Calculated properties

* LaFBr2 [R3m], at the lattice parameters of LaFI2: vdW-DF-cx directionally averaged hole effective mass (harmonic mean) 2.074 m_0
* AgBaAsO4 [P-42c]: DFT (PBEsol) directionally averaged hole effective mass (harmonic mean) 2.087 m_0, median optical transition energy 8.473 eV